Computed values

OH-terminated amorphous SiO₂ (4.1 OH nm⁻²), reaction Ru(PhEt)(Et-chd) → Ru(PhEt)* + Et-chd (with further changes of bonds; Ru(PhEt)(Et-chd) = (1-ethyl-1,4-cyclohexadiene)(ethylbenzene)ruthenium), 1.45 nm² supercell, gas pressure 10 Pa
functional: transition-state theory on HSE06-D3(BJ)//r2SCAN+rVV10
remark: r2SCAN+rVV10 missed its lab check on sticking probabilities; a higher saddle may lie on the way; a lower path may exist; one patch of a glass that a learned potential made; other bonds change too; the adsorbed and transition states count from slightly different forms of the surface; the adsorbed product is no minimum; the products lie above the transition state; the slab has a lower form
log10 of the net rate per site in s⁻¹, ignoring competing reactions (150 °C): -6.4
log10 of the net rate per site in s⁻¹, ignoring competing reactions (250 °C): -5.4
log10 of the net rate per site in s⁻¹, ignoring competing reactions (350 °C): -4.9
log10 of the net rate per site in s⁻¹, ignoring competing reactions (450 °C): -4.5